Simulation summary

With PBEsol on HSE06 geometries, we obtain for the Si-Mg pair (SiAl–MgAl) in Al1 N1 (charge +1, spin 1/2, about C1 symmetry, nucleus: Al with 4 N at 1.86 to 1.91 Å, 1.9 Å from the atom with the most spin) (remark: the sign means little, as η is near 1) a ²⁷Al CQ of -4.10 MHz.
Calculations on the N-N pair (NO–NO) in θ-Al2O3 (charge -1, spin 1/2, on the O site with 3 Al at a mean 1.79 Å and the O site with 3 Al at a mean 1.79 Å, about C2h symmetry, nucleus: Al with 1 N at 1.85 Å and 5 O at 1.90 to 2.05 Å, 1.85 Å from the atom with the most spin, mean of 2 alike) with r2SCAN on HSE06 geometries (remark: this charge is never the stable one) yield a ²⁷Al CQ of -11.1 MHz and an integrated spin magnetization in the atom's Voronoi volume of 0.001 electrons.